{"compound": "Hf5Ru4Ti", "space_group": "P4/mmm, No. 123", "method": "r²SCAN", "magnitude of ms(Ti) with SOC [μ_B]": 1.17}
{"compound": "NiPt(NH3)4(C2O4)2·4H2O", "space_group": "I222, No. 23", "method": "r²SCAN+U+rVV10", "magnitude of ms(Ni) with SOC [μ_B]": 1.71, "total spin magnetic moment with spin-orbit coupling [μB per formula unit]": 2.00}
{"compound": "Sr3MnTa2O9", "space_group": "P-3m1", "method": "r²SCAN+U", "magnitude of ms(Mn) with SOC [μ_B]": 4.16}
{"compound": "Br6Cl2MnPb3", "space_group": "C2/m, No. 12", "method": "r²SCAN+U+rVV10", "magnitude of ms(Mn) with SOC [μ_B]": 4.56}
{"compound": "Y2MgSn", "space_group": "P4/mmm", "method": "r²SCAN", "magnitude of ms(Y) with SOC [μ_B]": 0.27}
{"compound": "AcBa2CeSe4", "space_group": "P2/m, No. 10", "method": "r²SCAN+rVV10", "magnitude of ms(Ce) with SOC [μ_B]": 1.12}
{"compound": "Co2Ir3", "space_group": "R-3m, No. 166", "method": "r²SCAN", "magnitude of ms(Co) with SOC [μ_B]": 1.98}
{"compound": "Ac6CmO12", "space_group": "R-3", "method": "r²SCAN", "Cm spin moment magnitude (with SOC) [μ_B]": 4.44, "total spin magnetic moment with spin-orbit coupling [μB per formula unit]": 3.90}
{"compound": "Al2Fe2Ir2MnTi", "space_group": "C2, No. 5", "method": "r²SCAN", "magnitude of ms(Mn) with SOC [μ_B]": 3.41, "magnitude of ms(Fe) with SOC [μ_B]": 2.21}
{"compound": "Cl8Cu2MnPb", "space_group": "P-1, No. 2", "method": "r²SCAN+U+rVV10", "magnitude of ms(Cu) with SOC [μ_B]": 0.38, "magnitude of ms(Mn) with SOC [μ_B]": 3.91, "total spin magnetic moment with spin-orbit coupling [μB per formula unit]": 3.00}
{"compound": "CsInPuSe3", "space_group": "P21/m", "method": "r²SCAN+rVV10", "magnitude of ms(Pu) with SOC [μ_B]": 4.41, "total spin magnetic moment with spin-orbit coupling [μB per formula unit]": 4.48}
{"compound": "Tl3PaSb3S8", "space_group": "R-3m", "method": "r²SCAN+rVV10", "magnitude of ms(Pa) with SOC [μ_B]": 0.67}
{"compound": "PuTe8Tl4Y3", "space_group": "R-3m, No. 166", "method": "r²SCAN+rVV10", "magnitude of ms(Pu) with SOC [μ_B]": 4.80}
{"compound": "NaPdS3U", "space_group": "Cmcm, No. 63", "method": "r²SCAN", "magnitude of ms(U) with SOC [μ_B]": 1.26}
{"compound": "AuPd8Pt3", "space_group": "P-1, No. 2", "method": "r²SCAN", "magnitude of ms(Pd) with SOC [μ_B]": 0.20, "magnitude of ms(Pt) with SOC [μ_B]": 0.27, "total spin magnetic moment with spin-orbit coupling [μB per formula unit]": 2.35}
{"compound": "Fe4MoPt", "space_group": "F-43m, No. 216", "method": "r²SCAN", "magnitude of ms(Mo) with SOC [μ_B]": 1.38, "magnitude of ms(Fe) with SOC [μ_B]": 2.58, "magnitude of ms(Pt) with SOC [μ_B]": 0.15, "total spin magnetic moment with spin-orbit coupling [μB per formula unit]": 8.53}
{"compound": "TaPd5Al2", "space_group": "I4/mmm", "method": "r²SCAN", "magnitude of ms(Ta) with SOC [μ_B]": 0.15, "total spin magnetic moment with spin-orbit coupling [μB per formula unit]": 0.26}
{"compound": "filled skutterudite Fe4P12U", "method": "r²SCAN", "magnitude of ms(U) with SOC [μ_B]": 1.78, "total spin magnetic moment with spin-orbit coupling [μB per formula unit]": 1.91}
{"compound": "MgO6Pt2", "space_group": "P-31m, No. 162", "method": "r²SCAN", "magnitude of ms(Pt) with SOC [μ_B]": 0.23, "magnitude of ms(O) with SOC [μ_B]": 0.19, "total spin magnetic moment with spin-orbit coupling [μB per formula unit]": 1.78}
{"compound": "CeCsTe2", "space_group": "R-3m, No. 166", "method": "r²SCAN+rVV10", "magnitude of ms(Ce) with SOC [μ_B]": 1.04}
{"compound": "AcAlO6Pu", "space_group": "P312, No. 149", "method": "r²SCAN+U", "magnitude of ms(Pu) with SOC [μ_B]": 1.98, "total spin magnetic moment with spin-orbit coupling [μB per formula unit]": 1.92}
{"compound": "CuPuS2SeTl", "space_group": "P2_1/m, No. 11", "method": "r²SCAN+rVV10", "magnitude of ms(Pu) with SOC [μ_B]": 4.04, "total spin magnetic moment with spin-orbit coupling [μB per formula unit]": 3.86}
{"compound": "CsNp2S5", "space_group": "Immm, No. 71", "method": "r²SCAN+rVV10", "magnitude of ms(Np) with SOC [μ_B]": 2.59, "total spin magnetic moment with spin-orbit coupling [μB per formula unit]": 4.77}
{"compound": "Ba2Cu2CoAmO7", "space_group": "Pmmm", "method": "r²SCAN+U", "magnitude of ms(Co) with SOC [μ_B]": 2.01, "magnitude of ms(Am) with SOC [μ_B]": 4.96, "total spin magnetic moment with spin-orbit coupling [μB per formula unit]": 7.44}